Calculated properties

r2SCAN+rVV10 with HSE06 band edges predicts that Ibam SiSe2(110) on P63/mmc MgMoN2(10-12) has a ΔEv (SiSe₂ relative to MgMoN₂) of -2.17 eV and a ΔEc (SiSe₂ relative to MgMoN₂) of -0.788 eV.

r2SCAN+rVV10 with HSE06 band edges gives P-4m2 InGaSb2(100) [zincblende (110)] on I-42d AgAlTe2(101) a ΔEv (InGaSb₂ relative to AgAlTe₂) of 0.737 eV.

r2SCAN+rVV10 with HSE06 band edges predicts that the hexagonal manganese telluride (11-20)/hexagonal cadmium sulfide (11-20) interface, lattice match 2 has a ΔEv (MnTe relative to CdS) of 1.58 eV and a ΔEc (MnTe relative to CdS) of 0.458 eV.

r2SCAN+rVV10 with HSE06 band edges gives Pbcm TlF(001) on P63/mmc MoTe2(0001) a ΔEv (TlF relative to MoTe₂) of -1.21 eV and a ΔEc (TlF relative to MoTe₂) of 1.07 eV.

r2SCAN+rVV10 with HSE06 band edges predicts that the trigonal BaMg₂Sb₂(0001)/trigonal silica(10-11) interface, lattice match 3 has a ΔEv (BaMg₂Sb₂ relative to SiO₂) of 4.45 eV and a ΔEc (BaMg₂Sb₂ relative to SiO₂) of -2.24 eV.

r2SCAN+rVV10 with HSE06 band edges predicts that the half-Heusler niobium iron antimonide (100)/orthorhombic lead zirconate (001) interface has a ΔEv (NbFeSb relative to PbZrO₃) of 1.76 eV and a ΔEc (NbFeSb relative to PbZrO₃) of -0.518 eV.

r2SCAN+rVV10 with HSE06 band edges predicts that the cubic zinc selenide (110)/trigonal barium zincate (01-12) interface has a ΔEv (ZnSe relative to BaZnO₂) of 0.862 eV and a ΔEc (ZnSe relative to BaZnO₂) of -0.777 eV.

r2SCAN+rVV10 with HSE06 band edges predicts that the hexagonal indium nitride (10-10)/rhombohedral strontium nitride iodide (11-20) interface, lattice match 2 has a ΔEv (InN relative to Sr₂NI) of -0.287 eV and a ΔEc (InN relative to Sr₂NI) of -2.40 eV.

r2SCAN+rVV10 with HSE06 band edges predicts that the cubic xenon(100)/cubic tin telluride (100) interface has a ΔEv (Xe relative to SnTe) of -4.01 eV and a ΔEc (Xe relative to SnTe) of 2.71 eV.

r2SCAN+rVV10 with HSE06 band edges gives the β-K₂SO₄(001)/tetragonal tin dioxide (101) interface, lattice match 2 a ΔEv (K₂SO₄ relative to SnO₂) of -0.165 eV and a ΔEc (K₂SO₄ relative to SnO₂) of 4.56 eV.

r2SCAN+rVV10 with HSE06 band edges predicts that the cubic calcium oxide (100)/cubic barium telluride (100) interface, lattice match 2 has a ΔEv (CaO relative to BaTe) of -1.19 eV and a ΔEc (CaO relative to BaTe) of 2.07 eV.

r2SCAN+rVV10 with HSE06 band edges gives the ε-GaSe(0001)/tetragonal bismuth oxyfluoride (001) interface a ΔEv (GaSe relative to BiOF) of 2.00 eV and a ΔEc (GaSe relative to BiOF) of -0.420 eV.